Simulation summary

bare W(110), surface W atom (bonded to 10 W, and to F of the adsorbate; level with the adsorbate-free surface's top heavy atom; one of 3 alike) beside reacted HF (split into F (on W) and H (on W)), coverage 0.88 per nm²; RPBE ΔSCF on r²SCAN+rVV10 geometries (remark: its lab check passed, but had no case like this; other products may be lower); tungsten 4f7/2 electron binding energy below the Fermi level after calibration against a single experimental peak 31.34 eV; ΔE_B(W 4f7/2) relative to the substrate line -0.05 eV